Calculated properties

PET-MAD-S 1.6 (machine-learned potential) run on Cd4ZnTe5 (space group Cm, no. 8) finished: E_form = -0.58 eV per atom